Compound, Space group, System, Functional, Remark, Result, experimental value
TaMoVCrC2, P4mm, -, DFT-PBEsol, -, lowest optical phonon frequency at Γ (imaginary shown as negative) 145.1 1/cm, -
B7N6Sb, R3m, -, GFN1-xTB (tight binding), -, density of states within about 0.4 eV of the Fermi energy 0.060 states/eV per atom, -
lanthanum platinum arsenide (LaPtAs), I41md, -1.5% biaxial strain in the (110) plane, SevenNet-0 (machine-learned potential), without LO-TO splitting, highest-frequency Γ mode without LO–TO splitting 188 1/cm, -
rubidium lithium zinc fluoride (RbLiZnF6), P312, -, HSE03, -, lowest optical phonon frequency at Γ (imaginary shown as negative) -273.4 1/cm, -
Fr2CaZnI6, P-3m1, -, DFT-PBEsol, -, ΔHf -1.4 eV per atom, -
strontium magnesium telluride (SrMg5Te6), C2/m, -, DFT-r2SCAN, without LO-TO splitting, highest-frequency Γ mode without LO–TO splitting 268 1/cm, -
intermetallic AuCu, Pmma, -, DFT (LDA), doubtful: it includes the strain energy of another functional's geometry, ΔHf 0.0 eV per atom, "AuCu (phase not stated): formation enthalpy = -4.46 kcal/mol, or -0.0967 eV/atom (298.15 K)"
barium magnesium bismuth bromide (BaMgBiBr), R-3m, -, optB88-vdW, -, ΔHf -1.4 eV per atom, -
zirconium sulfide (Zr2S), P-3m1, -, LAK, -, calculated Eg 0.0 eV, -
zinc tin lead antimonide (Zn2SnPbSb4), I-4, at 1.5 GPa, DFT-r2SCAN, -, lowest optical phonon frequency at Γ (imaginary shown as negative) 39.40 1/cm, -
KAgC2, P4/mmm, "-2.25% biaxial strain in the (110) plane, other dimensions held", DFT-HSE06, -, mean NN distance 1.871 Å; min. K–1NN distance 3.045 Å; first-shell K bond distance (max.) 3.112 Å, -
W2NiAl3, R-3m, -3% uniaxial strain along [0001], DFT-r2SCAN, -, a 5.026 Å; unit cell dimension c 11.01 Å; crystallographic density Dx 10.49 g/cc; mean NN distance 2.451 Å; min. Ni–1NN distance 2.340 Å; first-shell Ni bond distance (max.) 2.340 Å, -